{"formula": "BeCd₆Te₇", "sg": "R3", "xc": "r2SCAN", "calculated electronic band gap [eV]": 1.44}
{"formula": "BiCsSe₂", "sg": "R3̄m", "case": "at the lattice parameters of SmCsSe₂", "xc": "HSE06", "calculated electronic band gap [eV]": 1.50}
{"formula": "Re2GaC", "sg": "P63/mmc", "xc": "HSE12", "N(E) within ~0.2 eV of E_F [states/eV per atom]": 0.388}
{"formula": "potassium lutetium sulfide", "sg": "R3̄m", "xc": "r2SCAN+SOC", "average electron effective mass [mₑ]": 0.50}
{"formula": "MoRh₂Al₃", "sg": "P4/mmm", "xc": "PBEsol", "magnetic moment per atom [μB/atom]": 0.06}
{"formula": "RbBaRhF6", "sg": "F-43m", "xc": "HSE06", "E_form [eV atom⁻¹]": -2.86}
{"formula": "SnGeSe₂", "sg": "C2/m", "xc": "PET-OMAD-S (machine-learned potential)", "atomic volume [A^3/atom]": 23.8}
{"formula": "α-As2Te3", "sg": "C2/m", "case": "+3% uniaxial strain along [001]", "xc": "HSE06+D3(BJ)", "calculated electronic band gap [eV]": 0.76, "experiment": "unstrained As2Te3 (C2/m): band gap 1.0 eV (298 K)"}